[DFT (r2SCAN)] NaGeBiTe3 in P3m1: formation energy = -0.4 eV per atom